With BLYP, we obtain for rhombohedral MoGeO₂ in R3̄m a density of states within about 0.2 eV of the Fermi level of 0.338 states/eV per atom and a mean Fermi velocity of 6.193 10⁵ m/s.

Calculations on the orthorhombic CaMg₅Cu₂ (100) surface in Immm (10.2 Å thick layer) with GGA-PBEsol (remark: doubtful) yield a density of states within about 0.2 eV of the Fermi level of 0.626 states/eV per atom.

With HSE, we obtain for the hexagonal LaScCu₄ (101̄0) surface in P6/mmm (14.6 Å thick layer) a density of states within about 0.2 eV of the Fermi level of 0.494 states/eV per atom.

With r²SCAN, we obtain for the rhombohedral Ta₇Ir₆ (101̄1) surface in R3̄m (4.5 Å thick layer) a density of states within about 0.2 eV of the Fermi level of 1.125 states/eV per atom.

Calculations on the monoclinic Ag₆ZnGa₅ (010) surface in C2/m (13.1 Å thick layer) with GAM yield a density of states within about 0.2 eV of the Fermi level of 0.343 states/eV per atom.

With HSE, we obtain for the (010) surface of La3Ga3Ge in Imm2 (8.8 Å film) a density of states within about 0.2 eV of the Fermi level of 0.608 states/eV per atom.

Calculations on the trigonal HfNbWC₃ (112̄0) surface in P3m1 (4.7 Å thick layer) with r2SCAN+D3(BJ) yield a density of states within about 0.2 eV of the Fermi level of 0.532 states/eV per atom.

Calculations on the tetragonal Co₃Ag₂Cu₂ (100) surface in I4mm (5.3 Å thick layer) with HSE yield a density of states within about 0.2 eV of the Fermi level of 0.258 states/eV per atom, a spin polarisation near the Fermi level of -6.56 % and a largest spin moment on one atom of 2.243 μB.